When Tb5ZrN6 in C2/m is calculated with r2SCAN, the energy above competing phases is -7 meV/atom and the states at Fermi level is 0.13 per eV per atom.
When W7Tc5Zn2Si22 in Cmmm is calculated with r2SCAN, the formation energy is -0.4 eV per atom.
When the (101) surface plane of Pb2MoO4(SO4) in I-4, tetragonal is calculated with r2SCAN+rVV10, the surface energy is 0.5 J/m².
When Tl2SnAs2O6 in P-3m1 is calculated with G0W0@r2SCAN (with r2SCAN's spin-orbit coupling added), the theoretical least direct gap by G0W0 with spin-orbit coupling is 4.04 eV and the theoretical excess of the least direct gap over the band gap by G0W0 with spin-orbit coupling is 0.03 eV.
In the lab, W2C (close-packed hexagonal, P63/mmc) shows a density of 17.2 g/cm³. In the lab, W2C (hexagonal) shows a cohesive energy of 8.44 eV per atom (atomization energy from thermochemical data at 298 K). When W2C in Pnnm, orthorhombic is calculated with r2SCAN, the density is 16.91 g/cm³, the energy above competing phases is 116 meV/atom, the cohesive energy is 7.85 eV/atom and the states at Fermi level is 0.47 per eV per atom.
We ran r2SCAN0 on Er6MnAl5O18 in P-1, triclinic and found that its formation energy is -3.6 eV per atom.
When Ca3Hg3Sb4 in I-43d, cubic is calculated with r2SCAN, the formation energy is -0.6 eV per atom.
We ran r2SCAN on SrHf15O31(01-1) surface in P1, triclinic and found that its surface energy is 1.1 J/m².
When TiV2O7 in Pa-3, cubic is calculated with r2SCAN (remark: no self-trapped carrier was found), the electron self-trapping energy is 0.00 eV.
When Ru4AlGe3(100) surface in Pmmm, orthorhombic is calculated with RPBE (remark: on the second side of (100), nearest to Ru), the barrier to splitting gaseous H2 in RPBE is 0.08 eV.
We ran r2SCAN on the (001) surface of Ti3AlGeSi4 in Cmc21 and found that its surface energy is 1.6 J/m².
When Mg5SeS4 in R-3m, rhombohedral is calculated with HSE06+D3, the theoretical band gap is 3.0 eV.